* orthorhombic PtSi(100) on hexagonal AlN(0001)A, coincidence cell 2: r²SCAN+rVV10 d_min (film–substrate) 1.79 Å, interface dipole 2.52 eV
* Fm-3m Co2MnSi(211) on P21/c La2SiO5(10-1): r²SCAN+rVV10 d_min (film–substrate) 1.82 Å, interface dipole 1.35 eV